Crystal, Space group, System, Method, Surface energy σ [J m⁻²]
niobium subcarbide, P-3m1, (01-12) slab, r2SCAN+rVV10, 3.0